| compound | symmetry | theory | result |
|---|---|---|---|
| Rb2LiIrH6 | P-3m1 | r²SCAN | average volume of rubidium atoms by Bader partitioning 29.7 Å^3; average volume of lithium atoms by Bader partitioning 3.5 Å^3; average volume of iridium atoms by Bader partitioning 20.6 Å^3; average volume of hydrogen atoms by Bader partitioning 11.4 Å^3 |
| SnIrS | P21/c | r²SCAN | ΔE_hull 110 meV/atom; cohesive energy 4.85 eV per atom; ρ_calc 9.98 g/cm^3; SOC-corrected formation energy -0.393 eV per atom |